the reaction (Cp)* → CHCHCHCHCH* on Ni/Si-terminated NiSi(010) (axes b < a < c) | rev-vdW-DF2 (remark: not checked against measurements; the surface itself rearranges) | reaction energy (each species adsorbed separately) 0.39 eV
surface reaction AlH2(CH3)_ads → AlH2_ads + CH3_ads at the Al/Ni-terminated (110) surface of NiAl | r²SCAN+rVV10//rev-vdW-DF2 (remark: this method puts whole depositions too far uphill) | reaction energy (each species adsorbed separately) 0.65 eV
CH2CHCHC(a) → CHCHCHC(a) + H(a) on the Rh(211) facet | RPBE//rev-vdW-DF2 (remark: not checked against measurements) | reaction energy (each species adsorbed separately) 0.15 eV
splitting of chemisorbed OSiO into adsorbed SiO and an oxygen adatom on Si-terminated C54-type TiSi2(111) | RPBE//rev-vdW-DF2 (remark: not checked against measurements) | reaction energy (each species adsorbed separately) 0.19 eV
SiN* → N* + Si* on the Si-terminated (110) surface of Mo3Si | RPBE//rev-vdW-DF2 (remark: not checked against measurements) | reaction energy (each species adsorbed separately) 0.30 eV
SiH3F(a) → SiH3(a) + F(a) on the Mo(321) facet | r²SCAN+rVV10//rev-vdW-DF2 (remark: not checked against measurements) | reaction energy (each species adsorbed separately) -1.03 eV
amorphous InGaZnO4 with 6.9 OH per nm², reaction [C4H9S]* + HfCl4 → Cl* + [C4H9S]HfCl3 at a full inhibitor layer of butanethiol (bound by BuSH + OH* → C4H9S* + H2O; 5.2 per nm²), less one molecule per cell,, 1.16 nm² cell | r²SCAN+rVV10 (remark: not checked against measurements; one patch of a glass that a learned potential made; the slab has a lower form) | reaction energy (from the separated reactants to the separated products) 0.57 eV
AlN glass, reaction Al-N + H2 → Al-H + H-N of one molecule with one Al-N bond, for one 1.97 Å Al–N linkage taken as typical, its attacked Al having 4 bonds to N and its outgoing N bridging 4 Al at 89°, 107° and 112° to the linkage | r²SCAN+rVV10 (remark: this method missed its lab check on reaction energies; a learned potential made the glass; other bonds change too; the search is unsure in glasses with a metal) | reaction energy (from the free gas and the empty glass, negative if favourable) 0.93 eV
methyl-functionalized amorphous SiO2 (model of SiOCH) with 2.8 Si-CH3/nm² and 1.4 OH/nm², reaction O-[C3H9Si]* + Ru(EtCp)2 → O-Ru(EtCp)* + [C3H9Si]EtCp (Ru(EtCp)2 = bis(ethylcyclopentadienyl)ruthenium) at a full inhibitor layer of (dimethylamino)trimethylsilane (bound by SiMe3(NMe2) + H* → SiC3H9* + C2H7N; 0.7 per nm²), supercell area of 1.45 nm² | ωB97M-V//r²SCAN+rVV10 (remark: not checked against measurements; one patch of a glass that a learned potential made; the slab may have a lower form) | reaction energy (from the separated reactants to the adsorbed products) 2.60 eV | reaction energy (from the separated reactants to the separated products) 3.62 eV
the reaction Mo(NH3)F2* → MoF2* + NH3* on Mo/N-terminated β-Mo2N(001) | optB88-vdW//rev-vdW-DF2 (remark: this method puts whole depositions too far uphill; the program warned about an electronic state) | reaction energy (each species adsorbed separately) -0.04 eV
the reaction CHNH2* → CNH2* + H* on Ir(111) | optB88-vdW//rev-vdW-DF2 (remark: not checked against measurements) | reaction energy (each species adsorbed separately) -0.22 eV
chlorination of Al(CH3)3* to Al(CH3)3Cl* by adsorbed scandocene chloride leaving Cp2Sc* on the Al/Sc-terminated (111) face of Al3Sc | r²SCAN+rVV10//rev-vdW-DF2 (remark: this method puts whole depositions too far uphill; an adsorbate has partly split) | reaction energy (each species adsorbed separately) 0.46 eV
clean Ru(0001), reaction Ru(tmm)(CO)3 → Ru(tmm)(CO)2* + CO* (Ru(tmm)(CO)3 = tricarbonyl(trimethylenemethane)ruthenium) at a full inhibitor layer of 1,2,4-triazole (bound by triazole → C2H3N3*; 3.8 per nm²), supercell area of 1.57 nm² | rev-vdW-DF2//r²SCAN+rVV10 (remark: not checked against measurements; the inhibitors move aside, over an unknown barrier) | reaction energy (from the separated reactants to the adsorbed products) -0.88 eV
reaction Ta(CH3O)N* → TaN* + CH3O* on N-terminated ε-TaN(10-11) | rev-vdW-DF2 (remark: this method puts whole depositions too far uphill) | reaction energy (each species adsorbed separately) 0.09 eV
clean W(110), reaction SiMe3Cl → SiMe3* + Cl* (SiMe3Cl = chlorotrimethylsilane), supercell area of 1.13 nm² | optB88-vdW//r²SCAN+rVV10 (remark: not checked against measurements) | reaction energy (from the separated reactants to the adsorbed products, with the surface annealed) -1.98 eV
elementary step CH3CH* → CH3C* + H* at the Al/Rh-terminated (110) surface of RhAl | r²SCAN+rVV10//rev-vdW-DF2 (remark: not checked against measurements) | reaction energy (each species adsorbed separately) -0.22 eV
reaction Al(Me-amd)(CH3)* → Al(CH3)* + Me-amd* on Al-terminated θ-CuAl2(001), Me-amd: N,N'-dimethylacetamidinate | r²SCAN+rVV10//rev-vdW-DF2 (remark: this method puts whole depositions too far uphill) | reaction energy (each species adsorbed separately) 0.23 eV
InP(110) surface without adsorbates, reaction Sb (adatom) + P (top layer) → Sb (top layer) + P (adatom) (an adatom's exchange into the top layer), surface supercell of 1.47 nm² | rev-vdW-DF2//r²SCAN+rVV10 (remark: not checked against measurements) | reaction energy 0.70 eV
low-k organosilicate glass (SiCOH) with a 1:3 CH3:Si ratio (Si30C10O55H30 supercell), reaction Si-O + H2 → Si-H + H-O of one molecule with one Si-O bond, one representative site, d(Si–O) = 1.61 Å, ∠Si–O–Si = 132°, attacked Si bound to 4 O, leaving O to 2 Si | PBE0-D3(BJ) on r²SCAN+rVV10 geometries (remark: the same calculation in r2SCAN+rVV10 missed its lab check on reaction energies; the glass is a bond-switching model) | reaction energy (from the free gas and the empty glass, negative if favourable) 1.49 eV
α-phase Al2O3(0001) surface after hydroxylation, with an areal density of bridging OH of 15.3 nm⁻², reaction O-H* + O-GaMe2* → (O)2GaMe* + CH4 (later ligand exchange; following O-H* + GaMe3 → O-GaMe2* + CH4; the grafted Ga is bonded to one O and one OH of the surface), surface supercell of 1.37 nm² | RPBE//r²SCAN+rVV10 (remark: not checked against measurements) | reaction energy (to the separated products) -0.94 eV | reaction energy (to the adsorbed products, before desorption) -0.87 eV | desorption energy of the gaseous product -0.07 eV
the reaction SiBrI3* → SiBrI2* + I* on Si-terminated TaSi2(10-12) | r²SCAN+rVV10//rev-vdW-DF2 (remark: not checked against measurements; the surface itself rearranges) | reaction energy (each species adsorbed separately) -1.71 eV
a-HfO2 with a surface OH coverage of 6.7 per nm², reaction O-[C4H12NSi]* + HfCp(NMe2)3 → O-Hf(C5H5)(NMe2)2* + [C4H12NSi]NMe2 (HfCp(NMe2)3 = (cyclopentadienyl)tris(dimethylamido)hafnium) at a full inhibitor layer of bis(dimethylamino)dimethylsilane (bound by SiMe2(NMe2)2 + H* → SiC4H12N* + C2H7N; 1.7 per nm²), supercell area of 1.19 nm² | HSE06-D3(BJ)//r²SCAN+rVV10 (remark: not checked against measurements; one patch of a glass that a learned potential made; other bonds change too) | reaction energy (from the separated reactants to the adsorbed products) -0.36 eV | reaction energy (from the separated reactants to the separated products) -0.08 eV
Si(100)-2×1:H, with a single H on every dimer atom, reaction Ru(PhEt)(Et-chd) → Ru(PhEt)* + Et-chd (Ru(PhEt)(Et-chd) = (1-ethyl-1,4-cyclohexadiene)(ethylbenzene)ruthenium), supercell area of 1.18 nm² | HSE06-D3(BJ)//r²SCAN+rVV10 (remark: not checked against measurements; other bonds change too) | reaction energy (from the separated reactants to the separated products) -0.81 eV
SrTiO3 glass, reaction Sr-O + H2O → Sr-OH + H-O of one molecule with one Sr-O bond, avg. over 3 typical bond sites | PBE0-D3(BJ) on r²SCAN+rVV10 geometries (remark: the same calculation in r2SCAN+rVV10 missed its lab check on reaction energies; a learned potential made the glass; the search is unsure in glasses with a metal; at some sites the attacked bond doesn't fully break) | reaction energy (from the free gas and the empty glass, negative if favourable) -0.09 eV
elementary step Al(C2H5)3I* + TaI4* → Al(C2H5)2I* + Ta(C2H5)I4* on Al-terminated Al3Ta(110) | RPBE//rev-vdW-DF2 (remark: this method puts whole depositions too far uphill) | reaction energy (each species adsorbed separately) 0.88 eV
amorphous MoO3 with 4.1 OH per nm² (a model of molybdenum's native oxide), carrying the product of O-H* + MoO2Cl2 → O-MoO2Cl* + HCl, reaction MoO2Cl* + H2 → (MoO2Cl·H2)* (with its H-H bond parted), supercell area of 1.46 nm² | optB88-vdW//r²SCAN+rVV10 (remark: not checked against measurements; one patch of a glass that a learned potential made; the path was followed in a higher electronic state; the precursor's own reaction is doubtful) | reaction energy (from the separated reactants to the adsorbed products) -0.51 eV
surface reaction CH3CH(CH)NC(CH3)NCH(CH3)CH3* + O* ⟶ CH3CH(CH)NC(CH3)NCH(CH2)CH3* + OH* on the Co(0001) slab | rev-vdW-DF2 (remark: not checked against measurements) | reaction energy (each species adsorbed separately) 0.25 eV
a-TiO2 with a surface OH coverage of 4.1 per nm², reaction O-H* + MoCl5 → O-MoCl4* + HCl at a full inhibitor layer of butylphosphonic acid (bound by BuPO3H2 + OH* → PC4H10O3* + H2O; 3.4 per nm²), less one molecule per cell,, supercell area of 1.46 nm² | HSE06-D3(BJ)//r²SCAN+rVV10 (remark: not checked against measurements; one patch of a glass that a learned potential made; the reference layer relaxed to a lower form) | reaction energy (from the separated reactants to the separated products) 0.82 eV
the reaction Ti(CH2)Cl3* → TiCl3* + CH2* on N/Ti-terminated TiN(100) | optB88-vdW//rev-vdW-DF2 (remark: this method puts whole depositions too far uphill) | reaction energy (each species adsorbed separately) 1.58 eV
clean Cu(111), reaction Ru(EtCp)2 → C14H17Ru* + H* (by C-H scission; Ru(EtCp)2 = bis(ethylcyclopentadienyl)ruthenium) at a full inhibitor layer of pyridine (bound by pyridine → C5H4N* + ½ H2; 4.7 per nm²), less one molecule per cell,, supercell area of 1.48 nm² | optB88-vdW//r²SCAN+rVV10 (remark: not checked against measurements) | reaction energy (from the separated reactants to the adsorbed products) 0.64 eV
reaction AlCl* → Al* + Cl* on the Al/Ir-terminated IrAl(110) surface | RPBE//rev-vdW-DF2 (remark: this method puts whole depositions too far uphill) | reaction energy (each species adsorbed separately) 1.39 eV
TiBr4* + AlI2* ⟶ AlBrI2* + TiBr3* step at the Al-terminated γ-TiAl (110) slab | RPBE//rev-vdW-DF2 (remark: this method puts whole depositions too far uphill; may include the slab's own magnetism) | reaction energy (each species adsorbed separately) 0.16 eV